[r²SCAN+rVV10//rev-vdW-DF2] reaction Ti(NH3)CpCl2* → TiCpCl2* + NH3* on N/Ti-terminated TiN(100) (remark: the same calculation in rev-vdW-DF2 missed its lab check): transition-state energy relative to the adsorbed reactant = 0.04 eV